Simulation summary

crystal  space group  system  functional  remark  result
(100) tetragonal Al$_2$As$_3$B surface  #119  d$_{slab}$ = 7.5 Å  DFT-LDA  doubtful: the gap is so narrow that the bands may be crossed or inverted  theoretical energy band gap 0.07 eV
rhombohedral Br$_2$Cd  #166  2D sheet, 1-layer-thick film  MVS  -  electron affinity χ 3.27 eV
(11$\bar{2}$0) rhombohedral CoIr$_2$Ru$_2$ surface  #160  d$_{slab}$ = 9.3 Å  GGA-PBEsol  -  workfunction 4.79 eV
(010) monoclinic BrClHTl surface  #8  d$_{slab}$ = 7.5 Å  HSE  -  theoretical energy band gap 4.19 eV
ferroelectric LiNbO3  R3c  K substituting for Nb, 12.5% K  GGA-PBEsol  -  total spin moment m$_s$ of the cell 4 μ_B; maximum local spin moment 0.631 μ_B
orthorhombic Co$_6$TaTi  #25  -  GGA-PBEsol  -  density of states within about 0.4 eV of the Fermi energy 1.204 states/eV per atom; spin polarization near E$_F$ -33.97 %; maximum local spin moment 0.981 μ_B
tetragonal IrNi$_2$PdSi$_2$  #99  -  OFR2  -  density of states within about 0.4 eV of the Fermi energy 0.384 states/eV per atom
(100) tetragonal B$_2$RuTi$_2$ surface  #127  d$_{slab}$ = 11.6 Å  r²SCAN  -  surface energy per unit area 3.71 J/m²
Sc4FeZn3  P4/mmm  (110) surface, 9.1 Å film  HSE  doubtful: it includes the strain energy of another functional's geometry  surface energy per unit area 1.23 J/m²
CuAl2-type NiTa$_2$  -  Ru substituting for Ni (Ru$_{Ni}$), 1 in every 8 substituted  HISS  -  density of states within about 0.4 eV of the Fermi energy 0.629 states/eV per atom
tetragonal Cr$_3$MoRh$_4$  #139  -  SevenNet-l3i5 (machine-learned potential)  not the ground state  formation enthalpy -0.14 eV/atom
tetragonal B$_2$La$_2$N$_2$NiRh  #115  -  r²SCAN  -  formation enthalpy -1.16 eV/atom